Al2AsP (P-4m2), -1.5% uniaxial strain along [110] by DFT (PBE) (remark: without LO-TO splitting) -> top zone-centre optical mode 406 cm⁻¹
CSi3O8 (P3m1, #156) by BLYP -> effective mass of electrons 0.61 m_0